Calculated properties

crystal	system	functional	remark	result
amorphous ternary oxide containing indium and gallium in a mole ratio of 2 to 1	O atom (bonded to 2 In and 2 Ga; 3.63 Å from the defect) at an O vacancy holding two H (charge +2; as one H on metal and a hydroxyl; the missing O was bonded to 3 In and 1 Ga; nearest metals In at 2.1 Å, Ga at 2.1 Å, In at 2.4 Å, In at 2.6 Å and In at 3.3 Å)	LAK on r2SCAN geometries	such values missed their lab check; a learned potential made the glass	¹⁷O quadrupole coupling C_Q (eQV_zz/h) 2.62 MHz
amorphous 2:2:1 indium-gallium-zinc oxide	O atom (bonded to 2 In and 1 Ga; 3.62 Å from the defect) at interstitial H (charge -1; as a hydroxyl; nearest metals Zn at 2.4 Å, Ga at 2.5 Å, In at 2.5 Å, In at 3.0 Å and Ga at 3.2 Å)	LAK on r2SCAN geometries	such values missed their lab check; a learned potential made the glass; it may ionize in a larger cell; metals trap two of the electrons, and in HSE06 such forms are almost never as stable as charge +1	¹⁷O quadrupole coupling C_Q (eQV_zz/h) 3.38 MHz
amorphous 1:1:2 indium-gallium-zinc oxide	O atom (bonded to 1 In and 3 Zn; to 2 In and 2 Zn without the defect; 3.05 Å from the defect) at an O vacancy holding two H (charge 0; as two H on metals; the missing O was bonded to 3 In and 1 Zn; nearest metals In at 2.1 Å, Zn at 2.3 Å, In at 2.5 Å, In at 2.6 Å and Zn at 3.4 Å)	DFT-r2SCAN	such values missed their lab check; a learned potential made the glass; includes a lasting rearrangement of the glass	¹⁷O quadrupole coupling C_Q (eQV_zz/h) -2.83 MHz; quadrupolar asymmetry parameter η_Q 0.34
amorphous ternary oxide containing indium and zinc in a mole ratio of 1 to 3	O atom (bonded to 1 In and 3 Zn; to 1 In and 4 Zn without the defect; 2.60 Å from the defect) at interstitial H (charge -1; as H on metal; nearest metals Zn at 1.6 Å, Zn at 1.7 Å, Zn at 2.6 Å, Zn at 2.6 Å and Zn at 2.8 Å)	DFT-r2SCAN	such values missed their lab check; a learned potential made the glass; usually not the lowest form at this charge; includes a lasting rearrangement of the glass	¹⁷O quadrupole coupling C_Q (eQV_zz/h) 2.06 MHz; quadrupolar asymmetry parameter η_Q 0.45
amorphous In-Ga-Zn oxide (In:Ga:Zn = 2:1:1)	O atom (bonded to 3 In and 1 Ga at 1.89 to 2.45 Å), defect-free, quenched sample 6	HSE06 on r2SCAN geometries	such values missed their lab check; a learned potential made the glass	¹⁷O quadrupole coupling C_Q (eQV_zz/h) 2.77 MHz
amorphous In-Ga oxide (In:Ga = 1:1)	O atom (bonded to 2 In and 1 Ga at 1.84 to 2.19 Å), defect-free, quenched sample 3	LAK on r2SCAN geometries	such values missed their lab check; a learned potential made the glass; the sign means little, as η is near 1	¹⁷O quadrupole coupling C_Q (eQV_zz/h) 4.74 MHz
amorphous Ga-Zn oxide (Ga:Zn = 5:1)	O atom (bonded to 2 Ga and 1 Zn; 3.62 Å from the defect) at interstitial H (charge -1; as a hydroxyl; nearest metals Zn at 2.4 Å, Ga at 2.4 Å, Ga at 2.9 Å, Ga at 3.1 Å and Ga at 3.6 Å)	LAK on r2SCAN geometries	such values missed their lab check; a learned potential made the glass; metals trap two of the electrons, and in HSE06 such forms are almost never as stable as charge +1; includes a lasting rearrangement of the glass	¹⁷O quadrupole coupling C_Q (eQV_zz/h) -5.17 MHz
amorphous 1:3:6 indium-gallium-zinc oxide	O atom (bonded to 1 Ga and 2 Zn; 3.27 Å from the defect) at interstitial H (charge +1; as a hydroxyl; nearest metals Zn at 2.4 Å, Ga at 2.5 Å, Zn at 2.6 Å, Zn at 2.8 Å and Zn at 2.9 Å)	DFT-r2SCAN	such values missed their lab check; a learned potential made the glass	¹⁷O quadrupole coupling C_Q (eQV_zz/h) 5.45 MHz; quadrupolar asymmetry parameter η_Q 0.22